Crystal, Symmetry, Case, Theory, Result
half-Heusler TiPtSn, -, "light: 638, lifetime: 1, gap: G0W0, bands: semilocal", "a photovoltaic cell's simulation (drift-diffusion, with G0W0's gap and AMSET on r2SCAN's bands)", PCE under a 638 nm laser 14.85 %; open-circuit voltage under 638 nm laser illumination 0.41 V; J_sc/P_in (638 nm laser) 514 mA/W; FF under 638 nm laser irradiation 70 %
MgHgSi2P4, I-4, -, "a photovoltaic cell's simulation (drift-diffusion, with HSE06's gap and AMSET on r2SCAN's bands)", PCE under a 638 nm laser 0.00 %
cubic Be3 Te4 Zn1, No. 215, -, "a photovoltaic cell's simulation (drift-diffusion, with HSE06's gap and AMSET on r2SCAN's bands)", PCE under a 638 nm laser 0.00 %
cubic Be1 Te4 Zn3, No. 215, -, "a photovoltaic cell's simulation (drift-diffusion, with HSE06's gap and AMSET on r2SCAN's bands)", PCE under a 638 nm laser 0.00 %